Calculated properties

[PBEsol on HSE06 geometries] HfZrO4 (HZO) (Pc), La replacing Hf, polar orthorhombic phase, Hf and Zr in alternate (001) planes, charge +2, spin 3/2, about C1 symmetry, nucleus: Zr with 7 O at 2.03 to 2.28 Å, 7.65 Å from the atom with the most spin (remark: a lower, rearranged state exists; the defect's images may have set the spin's place; the isotropic part lacks core polarization): axial ⁹¹Zr hyperfine coupling b (A∥ = a + 2b) = -1.94 MHz
[HSE06 hybrid DFT] monoclinic zirconia (P21/c), defect pair of H in an interstitial position and a vacant O site, charge -2, spin 1/2, on the O site with 4 Zr at a mean 2.21 Å, about C1 symmetry, nucleus: Zr with 1 H at 1.98 Å and 6 O at 2.12 to 2.31 Å, 3.28 Å from the atom with the most spin (remark: hardly checked against measurements for such a metal; the orbital term is left out, and may be large; the isotropic part lacks core polarization): axial ⁹¹Zr hyperfine coupling b (A∥ = a + 2b) = -5.54 MHz